Calculated properties

LAK on r2SCAN geometries run on gallium zinc oxide (amorphous, 2 Ga per 1 Zn), O atom (bonded to 3 Ga; to 3 Ga and 1 Zn without the defect; 2.67 Å from the defect) at an O vacancy (charge +2; the missing O was bonded to 3 Ga; nearest metals Ga at 2.1 Å, Ga at 2.1 Å, Ga at 2.6 Å, Ga at 2.8 Å and Zn at 2.9 Å) (remark: such values missed their lab check; a learned potential made the glass) finished: ¹⁷O quadrupole coupling C_Q (eQV_zz/h) = 5.90 MHz